{"formula": "Ga1 In1 N1 Sb1", "sg": "Pmc2₁", "case": "+2% [001] uniaxial strain", "xc": "PET-OMAD-S (machine-learned potential)", "energy difference ΔE with respect to the unstrained lattice [meV per atom]": 3.003, "uniaxial stress (+ tensile, − compressive) [GPa]": 2.354}
{"formula": "ordered GaP₀.₆As₀.₄", "sg": "R3m", "case": "(0001) biaxial strain, ε = +2.4%", "xc": "GGA-PBE", "length of lattice vector a [Å]": 4.055, "c [Å]": 48.06, "density ρ [g cm⁻³]": 4.305, "avg. NN distance rNN [Å]": 2.421, "minimum first-shell distance around P [Å]": 2.387, "d_max from P to its first coordination shell [Å]": 2.455}
{"formula": "Nb1 O4 W1", "sg": "I4̄m2", "xc": "SCAN", "remark": "doubtful: it includes the strain energy of another functional's geometry", "formation energy from the elements [eV per atom]": -2.23}
{"formula": "Al3 Mg1", "sg": "Cmmm", "xc": "GGA-PBE", "remark": "doubtful: the k-mesh, or the interpolation on it, may be too coarse", "density of electronic states g(E) within roughly 0.2 eV on either side of the Fermi level [states/eV per atom]": 0.336, "Fermi velocity averaged over the Fermi surface [10⁵ m/s]": 10.44}
{"formula": "Ag3 Co1", "sg": "Cmmm", "xc": "revPBE", "net magnetic moment μ [μB per atom]": 0.42}
{"formula": "Ag1 C1 Cd2 Cl1", "sg": "Imma", "case": "Ima2 ordering", "xc": "r2SCAN+D3(BJ)-ATM", "me* [m_e]": 0.25}
{"formula": "Au2 Li1", "sg": "P3̄m1", "xc": "optB88-vdW", "remark": "without LO-TO splitting", "highest-frequency Γ mode without LO–TO splitting [cm⁻¹]": 411}
{"formula": "Ga1 O6 Sc3", "sg": "R3", "case": "(0001) biaxial strain, ε = +1%", "xc": "PET-OMat-S (machine-learned potential)", "energy difference ΔE with respect to the unstrained lattice [meV per atom]": 2.369, "avg. in-plane stress (+ = tension) [GPa]": 3.314}
{"formula": "Cd1 O2 Sn1", "sg": "P4/nmm", "case": "at 0.5 GPa", "xc": "LDA", "me* [m_e]": 0.46}
{"formula": "Pb1 S1 Se1 Sn1", "sg": "P4/mmm", "xc": "LAK", "cell volume per atom [A^3/atom]": 28.8}
{"formula": "ordered Sc₀.₈₇₅In₀.₁₂₅N", "sg": "R3̄m", "xc": "GGA-PBE", "remark": "doubtful: the gap is so narrow that the bands may be inverted", "me* [m_e]": 0.32}
{"formula": "S2 Sn1", "case": "nanosheet, +1.6% uniaxial strain along the shortest lattice vector, other dimensions fixed", "xc": "PET-OMat-S (machine-learned potential)", "energy difference ΔE with respect to the unstrained lattice [meV per atom]": 2.021, "uniaxial membrane stress (negative in compression) [N/m]": 1.014}